First-principles data

monoclinic In2Ga2SSe3 (Cm)
functional: LDA
calculated band gap: 0.42 eV